Simulation summary

When a Ga atom (bonded to 3 O at 1.92 to 1.99 Å and 1 Hf at 3.13 Å; 1.5 Å from the defect's centre; 0.5 Å into the amorphous InGaZn4O7 from the interface) at an O vacancy (charge 0; 0.6 Å into the amorphous InGaZn4O7 from the interface) in a stack of amorphous InGaZn$_4$O$_7$ with an amorphous HfO$_2$ overlayer is calculated with r²SCAN ΔSCF on HSE06 geometries (remark: atoms' shifts narrowly missed their lab check; one small model of the interface), the ΔBE(Ga 2p) vs. the interior mean of defect-free amorphous InGaZn$_4$O$_7$ is -0.97 eV.